r2SCAN+rVV10 run on ZnNi3S4 (space group C2) finished: maximum on-site magnetic moment = 1.08 μB, net magnetization = 0.00 T